Calculations on Fe7Pt8Mn (Cmmm) with SevenNet-0 (machine-learned potential) yield a mean atomic volume of 14 Å3/atom.